Task: estimate the PBEsol result for PtIr2Cu3 [P-6m2] (+1.5% biaxial strain in the (0001) plane).
Answer: lowest optical phonon frequency at Γ (imaginary shown as negative) 43.91 cm⁻¹

Task: estimate the SevenNet-l3i5 (machine-learned potential) result for Co₂AgAl [P3m1] (remark: without LO-TO splitting).
Answer: highest Γ-point phonon frequency 309 cm⁻¹